First-principles data

silicon carbide (No. 186), B_i at a pure-edge threading dislocation with b = 1/3⟨11-20⟩, 4H polytype, b = 1/3⟨11-20⟩, line direction [0001], slip plane (11̄00), lowest-energy core found, defect spacing 10.1 Å along the line by r2SCAN -> distance from B to its nearest atom (at the core, charge 0) 1.55 Å, Löwdin charge of B (at the core, charge 0) -0.07 e, Hirshfeld moment of B (at the core, charge 0) 0.01 μB, distance of its best site from the core's centre (charge 0) 0.3 Å, excess Voronoi volume of its best site in the clean core (charge 0) 21.8 %